First-principles data

La2IrSi3 in P6/mmm, No. 191 by r2SCAN+rVV10 => bulk modulus 107 GPa
BaThAs2 in P63/mmc, No. 194 by r²SCAN => density 6.76 g/cm³, energy above competing phases 5 meV/atom, cohesive energy 5.02 eV/atom
KC4Bi2Se in P2/m, No. 10 by r2SCAN+rVV10 => volume 21.2 Å³/atom
RaNbO3 in Pm-3m, No. 221 by r2SCAN+rVV10 => calculated band gap 0.00 eV
BiGeTe3 in C2/m, No. 12 by r2SCAN+rVV10 => net moment 0.00 μB/atom
Pt11Ge6 in Amm2, No. 38, (111)-oriented surface by r²SCAN => surface energy 1.21 J/m2
NaSr3Be3(BO3)3F4 in R3m, No. 160 by r²SCAN => shear modulus 32 GPa, Young's modulus 84 GPa
TiCoSi in Pnma, No. 62, (101)-oriented surface by RPBE (remark: on (101), next to Co, Si and Ti, at a higher saddle than the lowest, with the bond at 1.81 Å) => transition-state energy for splitting N2 in RPBE 0.51 eV